Computed values

PBEsol on HSE06 geometries run on SiO₂-covered Si(110) (model #2), Si dangling bond (backed by three O) (charge 0; spin moment 1 μB; 3.5 Å into the amorphous SiO2 from the interface; nearest its centre are Si at 0.0 Å, O at 1.6 Å and O at 1.6 Å) in a stack (remark: atoms' shifts narrowly missed their lab check; one small model of the interface) finished: defect-induced initial-state O 1s CLS of a single atom at 3.4 Å from the centre of the defect = 0.01 eV, defect-induced initial-state O 1s CLS of a single atom at 3.5 Å from the centre of the defect = -0.01 eV, average initial-state O 1s BE shift due to the defect for 2 atoms 3.6 Å from its center = 0.01 eV, average initial-state O 1s BE shift due to the defect for 2 atoms 3.7 Å from its center = 0.01 eV, defect-induced initial-state O 1s CLS of a single atom at 3.8 Å from the centre of the defect = 0.01 eV, defect-induced initial-state O 1s CLS of a single atom at 3.9 Å from the centre of the defect = 0.00 eV